Computed values

PET-OMat-S (machine-learned potential) gives HgSnSTe (P4/mmm) an elastic stiffness coefficient c44 of 15.99 GPa, a ν (Hill average) of 0.316, a speed of sound (longitudinal, polycrystalline) of 3.110 km/s, a transverse sound velocity vt of the polycrystalline aggregate of 1.612 km/s and a Debye characteristic temperature from elastic data of 177.6 K. r2SCAN meta-GGA gives Au (Fm-3m) an elastic stiffness coefficient c44 of 28.84 GPa, a ν (Hill average) of 0.438, a speed of sound (longitudinal, polycrystalline) of 3.138 km/s, a transverse sound velocity vt of the polycrystalline aggregate of 1.044 km/s and a Debye characteristic temperature from elastic data of 135.5 K. In experiments on it, the C44 is 41.5 GPa (single crystal), the Poisson's ratio is 0.42 (hard drawn), the longitudinal speed of sound is 3240 m/s (293 K, hard-drawn), the transverse speed of sound is 1200 m/s (293 K, hard-drawn) and the Debye temperature is 170 K (3-layer polytype, calorimetric, Debye curve fitted where Cm = half of 3R). DFT-LDA predicts that Na6BiAs (P4/mmm) (remark: doubtful) has an elastic stiffness coefficient c44 of 27.04 GPa, a ν (Hill average) of 0.291, a speed of sound (longitudinal, polycrystalline) of 3.388 km/s, a transverse sound velocity vt of the polycrystalline aggregate of 1.838 km/s and a Debye characteristic temperature from elastic data of 213.2 K. CHGNet 0.3.0 (machine-learned potential) predicts that Rb2SnF6 (rubidium hexafluorostannate(IV)) (P-3m1) has an elastic stiffness coefficient c44 of 7.90 GPa, a ν (Hill average) of 0.306, a speed of sound (longitudinal, polycrystalline) of 2.721 km/s, a transverse sound velocity vt of the polycrystalline aggregate of 1.439 km/s and a Debye characteristic temperature from elastic data of 181.0 K. GFN1-xTB (tight binding) gives SnSi2Ge3 (P3m1) an elastic stiffness coefficient c44 of 27.28 GPa. SevenNet-l3i5 (machine-learned potential) gives Co3Ni2Pd (P-3m1) an elastic stiffness coefficient c44 of 69.72 GPa, a ν (Hill average) of 0.360, a speed of sound (longitudinal, polycrystalline) of 6.158 km/s, a transverse sound velocity vt of the polycrystalline aggregate of 2.880 km/s and a Debye characteristic temperature from elastic data of 425.1 K. PET-MAD-S 1.6 (machine-learned potential) gives Zr3WMo2N6 (P3m1) an elastic stiffness coefficient c44 of 186.9 GPa, a ν (Hill average) of 0.273, a speed of sound (longitudinal, polycrystalline) of 7.149 km/s, a transverse sound velocity vt of the polycrystalline aggregate of 3.998 km/s and a Debye characteristic temperature from elastic data of 591.7 K. PBE+D4 predicts that Ga2AlNAs2 (I-4m2) (remark: doubtful) has an elastic stiffness coefficient c44 of 52.94 GPa, a ν (Hill average) of 0.281, a theoretical Vickers hardness (Hv, empirical model) of 6.967 GPa, a speed of sound (longitudinal, polycrystalline) of 5.553 km/s, a transverse sound velocity vt of the polycrystalline aggregate of 3.064 km/s and a Debye characteristic temperature from elastic data of 383.7 K. PET-OMAD-S+D3(BJ) (machine-learned potential) gives Al3P2Sb (P3m1) an elastic stiffness coefficient c44 of 31.06 GPa, a ν (Hill average) of 0.304, a theoretical Vickers hardness (Hv, empirical model) of 4.955 GPa, a speed of sound (longitudinal, polycrystalline) of 5.971 km/s, a transverse sound velocity vt of the polycrystalline aggregate of 3.166 km/s and a Debye characteristic temperature from elastic data of 373.9 K. PET-OMat-S (machine-learned potential) gives SnO2 (tin(IV) oxide) (R32) an elastic stiffness coefficient c44 of 11.70 GPa, a ν (Hill average) of 0.339, a speed of sound (longitudinal, polycrystalline) of 3.410 km/s, a transverse sound velocity vt of the polycrystalline aggregate of 1.685 km/s and a Debye characteristic temperature from elastic data of 188.6 K. In experiments on SnO2 (P42/mnm), the Poisson's ratio is 0.291 (polycrystal, 293 K) and the Debye temperature is 570 K. In experiments on SnO2 (cassiterite, P42/mnm), the longitudinal speed of sound is 6.95 km/s (mean value for mineral). In experiments on SnO2 (rutile, P42/mnm), the transverse speed of sound is 3.818 km/s (298 K, Hill average from single-crystal constants, ultrasonic pulse). SevenNet-l3i5 (machine-learned potential) gives SrSnI2 (P-3m1) an elastic stiffness coefficient c44 of 3.79 GPa, a ν (Hill average) of 0.354, a speed of sound (longitudinal, polycrystalline) of 2.590 km/s, a transverse sound velocity vt of the polycrystalline aggregate of 1.230 km/s and a Debye characteristic temperature from elastic data of 113.5 K. GFN1-xTB (tight binding) predicts that Ga3P2As (P3m1) has an elastic stiffness coefficient c44 of 31.20 GPa, a ν (Hill average) of 0.275, a theoretical Vickers hardness (Hv, empirical model) of 5.215 GPa, a speed of sound (longitudinal, polycrystalline) of 5.166 km/s, a transverse sound velocity vt of the polycrystalline aggregate of 2.879 km/s and a Debye characteristic temperature from elastic data of 335.7 K. SevenNet-0 (machine-learned potential) predicts that Pb3GeSe4 (P4/mmm) has an elastic stiffness coefficient c44 of 11.91 GPa, a ν (Hill average) of 0.276, a speed of sound (longitudinal, polycrystalline) of 3.185 km/s, a transverse sound velocity vt of the polycrystalline aggregate of 1.772 km/s and a Debye characteristic temperature from elastic data of 192.2 K. DFT (PBEsol) gives Al2Ti (Fm-3m) an elastic stiffness coefficient c44 of 8.22 GPa, a ν (Hill average) of 0.444, a speed of sound (longitudinal, polycrystalline) of 5.467 km/s, a transverse sound velocity vt of the polycrystalline aggregate of 1.731 km/s and a Debye characteristic temperature from elastic data of 218.5 K. SevenNet-0 (machine-learned potential) gives Al2PSb (P-4m2) an elastic stiffness coefficient c44 of 29.67 GPa, a ν (Hill average) of 0.339, a theoretical Vickers hardness (Hv, empirical model) of 3.705 GPa, a speed of sound (longitudinal, polycrystalline) of 5.394 km/s, a transverse sound velocity vt of the polycrystalline aggregate of 2.662 km/s and a Debye characteristic temperature from elastic data of 305.2 K. PET-OMat-S (machine-learned potential) gives Hf4Al2CN (P-3m1) an elastic stiffness coefficient c44 of 99.53 GPa. MACE-MPA-0+D3(BJ) (machine-learned potential) gives MgCdZnO3 (P3m1) an elastic stiffness coefficient c44 of 20.95 GPa, a ν (Hill average) of 0.379, a speed of sound (longitudinal, polycrystalline) of 5.395 km/s, a transverse sound velocity vt of the polycrystalline aggregate of 2.386 km/s and a Debye characteristic temperature from elastic data of 337.2 K. PET-OMAD-S (machine-learned potential) predicts that PdGa2Si2 (P-3m1) has an elastic stiffness coefficient c44 of 31.68 GPa, a ν (Hill average) of 0.345, a speed of sound (longitudinal, polycrystalline) of 4.389 km/s, a transverse sound velocity vt of the polycrystalline aggregate of 2.137 km/s and a Debye characteristic temperature from elastic data of 277.0 K. PET-MAD-S 1.6 (machine-learned potential) gives LuRu3Si2 (P6/mmm) an elastic stiffness coefficient c44 of 118.3 GPa, a ν (Hill average) of 0.281, a speed of sound (longitudinal, polycrystalline) of 5.916 km/s, a transverse sound velocity vt of the polycrystalline aggregate of 3.262 km/s and a Debye characteristic temperature from elastic data of 434.0 K. DFT (PBE) predicts that rock-salt titanium(III) nitride has an elastic stiffness coefficient c44 of 165.4 GPa, a ν (Hill average) of 0.223, a speed of sound (longitudinal, polycrystalline) of 9.938 km/s, a transverse sound velocity vt of the polycrystalline aggregate of 5.934 km/s and a Debye characteristic temperature from elastic data of 920.4 K. Experiment gives TiN (Fm-3m) a C44 of 163 GPa (cubic), a Poisson's ratio of 0.25, a longitudinal speed of sound of 9.4 km/s (Brillouin scattering), a transverse speed of sound of 5.72 km/s (Brillouin scattering) and a Debye temperature of 636 K (B1, calorimetric, computed per mole of metal atoms only, low-temperature specific heat). PET-OMat-S (machine-learned potential) gives Ta4InAlC2 (P-6m2) an elastic stiffness coefficient c44 of 123.3 GPa. PET-MAD-S 1.6 (machine-learned potential) gives Ta2NbWC4 (R3m) an elastic stiffness coefficient c44 of 204.7 GPa, a ν (Hill average) of 0.281, a speed of sound (longitudinal, polycrystalline) of 6.023 km/s, a transverse sound velocity vt of the polycrystalline aggregate of 3.325 km/s and a Debye characteristic temperature from elastic data of 496.7 K. DFT (PBE) predicts that δ-TaN (Fm-3m) has an elastic stiffness coefficient c44 of 47.85 GPa, a ν (Hill average) of 0.355, a speed of sound (longitudinal, polycrystalline) of 5.603 km/s, a transverse sound velocity vt of the polycrystalline aggregate of 2.657 km/s and a Debye characteristic temperature from elastic data of 403.1 K. SevenNet-0 (machine-learned potential) gives ZnMnS2 (R3m) (remark: not the ground state) an elastic stiffness coefficient c44 of 17.99 GPa, a ν (Hill average) of 0.355, a speed of sound (longitudinal, polycrystalline) of 5.025 km/s, a transverse sound velocity vt of the polycrystalline aggregate of 2.385 km/s and a Debye characteristic temperature from elastic data of 288.8 K. DFT (PBE) gives Hg2SSe (P-4m2) (remark: doubtful: the k-mesh, or the interpolation on it, may be too coarse) an elastic stiffness coefficient c44 of 20.31 GPa, a ν (Hill average) of 0.368, a speed of sound (longitudinal, polycrystalline) of 2.949 km/s, a transverse sound velocity vt of the polycrystalline aggregate of 1.348 km/s and a Debye characteristic temperature from elastic data of 147.4 K. MACE-MPA-0 (machine-learned potential) gives SnSiO4 (P-421m) an elastic stiffness coefficient c44 of 129.3 GPa. SevenNet-0 (machine-learned potential) gives Ag2TaNbO6 (R-3) an elastic stiffness coefficient c44 of 49.35 GPa, a ν (Hill average) of 0.354, a speed of sound (longitudinal, polycrystalline) of 5.530 km/s, a transverse sound velocity vt of the polycrystalline aggregate of 2.630 km/s and a Debye characteristic temperature from elastic data of 378.9 K. PET-MAD-S 1.6 (machine-learned potential) gives TiNbCN (P3m1) an elastic stiffness coefficient c44 of 85.46 GPa. DFT (PBE) gives γ-elemental iron (remark: not the ground state) an elastic stiffness coefficient c44 of 182.0 GPa, a largest single-site spin moment (m_max) of 1.039 μB, a ν (Hill average) of 0.229, a speed of sound (longitudinal, polycrystalline) of 6.710 km/s, a transverse sound velocity vt of the polycrystalline aggregate of 3.979 km/s and a Debye characteristic temperature from elastic data of 598.2 K. Experimentally, it has a C44 of 77 GPa (fcc, 1428 K) and an ordered moment of 0.7 μB (γ (fcc), for Fe, approximate, metastable γ-Fe at low temperature). Experimentally, Fe (Im-3m) has a longitudinal speed of sound of 5900 m/s (298 K) and a transverse speed of sound of 3224 m/s, or 3.224 km/s (293 K, soft iron). Experimentally, Fe (phase not stated) has a Poisson's ratio of 0.285 (80 K). Experimentally, Fe (α, Im-3m) has a Debye temperature of 467 K (bulk). r2SCAN+SOC gives L12 TaIr3 (Pm-3m) an elastic stiffness coefficient c44 of 271.6 GPa, a ν (Hill average) of 0.234, a speed of sound (longitudinal, polycrystalline) of 5.525 km/s, a transverse sound velocity vt of the polycrystalline aggregate of 3.255 km/s and a Debye characteristic temperature from elastic data of 437.4 K. DFT (PBE) predicts that fcc palladium has an elastic stiffness coefficient c44 of 66.11 GPa. Measurements on it find a C44 of 71.2 GPa (fcc, 0 K). SevenNet-l3i5+D3(BJ) (machine-learned potential) gives CsNaO8I2 (R-3m) an elastic stiffness coefficient c44 of 3.80 GPa, a ν (Hill average) of 0.304, a speed of sound (longitudinal, polycrystalline) of 2.455 km/s, a transverse sound velocity vt of the polycrystalline aggregate of 1.302 km/s and a Debye characteristic temperature from elastic data of 163.6 K.